Calculated properties

Crystal; Space group; Case; Method; Remark; Result
TlSr2BiO5; Immm, orthorhombic; -; HSE06; -; formation energy -1.74 eV/atom
carbon dioxide; R-3m, rhombohedral; at p = 0.5 GPa; LDA; -; calculated min. direct gap 7.000 eV
MoTi2SnS8; P3m1, trigonal; -; r2SCAN+rVV10; -; formation energy -1.09 eV/atom
Ta7Co6 μ phase; -; +1% equibiaxial strain in (0001); SevenNet-l3i5 (machine-learned potential); -; average volume per atom 14.5 Å^3/atom
NaGaGeSe4; I-4; -; HSE06; -; average volume per atom 27.7 Å^3/atom
Fe3Al; Fm-3m; -; r2SCAN; doubtful; orbital moment of the most magnetic element 0.062 Bohr magnetons
Rb3MnCl5; I4/mcm, tetragonal; -; HISS; -; average volume per atom 31.8 Å^3/atom
ScSiGe; Cmcm, orthorhombic; -; PBEsol; doubtful; electronic density of states near the Fermi level (within about 0.2 eV) 0.375 states/eV per atom
Ge6SiC; P3m1; -; r2SCAN; -; average volume per atom 19.8 Å^3/atom
Ge7Si; P-4m2; +1% uniaxial strain along [100]; PBEsol; -; average volume per atom 22.7 Å^3/atom
DyCuPb; P4/nmm; -; HSE06; -; calculated energy gap 0.00 eV
Hf5Ga2B3; R-3m, rhombohedral; -; r2SCAN; -; electronic density of states near the Fermi level (within about 0.2 eV) 0.512 states/eV per atom
FePt4Ni2Pd; Pm; -; EAM (force field); -; "Voigt–Reuss–Hill shear modulus 62.85 GPa; Hill-averaged Young's modulus 172.7 GPa; ν (Hill average) 0.374; polycrystalline P-wave velocity 4.347 km/s; polycrystalline transverse sound velocity 1.953 km/s; elastic Debye temperature θD 276.4 K"
TiIr2; Cmmm, orthorhombic; -; optB88-vdW; -; average volume per atom 14.8 Å^3/atom
Pt2Si; I4/mmm; +3.6% biaxial strain in the (100) plane; SCAN+rVV10; -; calculated energy gap 0.00 eV
Pb2HgS2Cl2; C2/m, monoclinic; -; r2SCAN; -; direction-averaged hole mass mh (harmonic mean) 2.183 m0
O2IF; Cc, monoclinic; -; HSE06+D3; -; direction-averaged hole mass mh (harmonic mean) 1.976 m0
CaCu2SiSe3Te; Cm, monoclinic; Cm ordering, 44% unlike pairs; PET-MAD-S 1.6 (machine-learned potential); doubtful; average volume per atom 24.3 Å^3/atom
ordered InP0.375Sb0.625; Cm, monoclinic; Cm ordering, 46% unlike pairs; PET-OMat-S (machine-learned potential); -; E − E(Cm order, 54% unlike pairs) 13.75 meV per atom
In5AgSeS7; R3m, rhombohedral; -; PET-OMat-S (machine-learned potential); without LO-TO splitting; ω_max(Γ) 332 1/cm
Ni3In4Sn; P4mm, tetragonal; +2.25% [110] uniaxial strain; PBEsol; doubtful; electronic density of states near the Fermi level (within about 0.2 eV) 0.478 states/eV per atom
Sc8HfP6; R-3; at 1.5 GPa; r2SCAN+D3(BJ)-ATM; -; average volume per atom 19.8 Å^3/atom
Mn6SiGeC2; I-42m, tetragonal; +1% equibiaxial strain in (001); PBEsol; doubtful; magnetization M 0.18 μB/atom
V6CrRu; Cmmm; at 5 GPa; r2SCAN; -; "longest Ru bond length in the first coordination shell 2.558 angstrom; volumetric strain -2.088 %"